Computed values

Compound & Symmetry & Case & Method & Result \\
\hline
GaInO6Zn3 & R3m, no. 160 & interstitial H (H(i)) & r2SCAN with HSE06 band edges & (+/0) charge transition level above the VBM 2.77 eV; (+/0) charge transition level below the CBM 0.03 eV \\
hexagonal lanthana & P-3m1, no. 164 & Y–vacancy complex (Y(La)–Vac(La)) & r²SCAN & association energy (positive means attraction) for Y(La)^0 + Vac(La)^3- -> (Y(La)-Vac(La))^3- 0.04 eV \\
Ge3SrZn4 & P4/mmm, no. 123 & (0 0 1) surface, terminated by a half-occupied layer of Sr over Ge & r²SCAN & Δz of surface Sr (positive away from the slab center) -0.23 angstrom \\
AsBBaS4 & Pnma, no. 62 & (1 0 0) surface, terminated by S over BAs, 2 S and S & r2SCAN+rVV10 & occupied surface-state energy relative to the VBM 0.55 eV; direction-averaged surface stress (tensile positive) 0.0 N/m \\
Cu2GeS4Sr & P3_221, no. 154 & (10-10) surface, terminated by S over S and Sr & r²SCAN & surface energy σ 0.69 J/m2 \\
Ba0.75Sr0.25MoO4 & I4_1/a, no. 88 & random-alloy phase & r²SCAN & average first-neighbour Ba–O interatomic distance 2.75 angstrom; average first-neighbour Sr–O interatomic distance 2.65 angstrom \\
cubic barium stannate & Pm-3m, no. 221 & O self-interstitial (O(i)) & HSE & (+/0) charge transition level above the VBM 0.56 eV; (+/0) charge transition level below the CBM 1.95 eV \\
PtRu5 & P-62m, no. 189 & (10-10) surface, terminated by a half-occupied layer of RuPt over 2 Ru & r²SCAN & direction-averaged surface stress (tensile positive) 2.5 N/m \\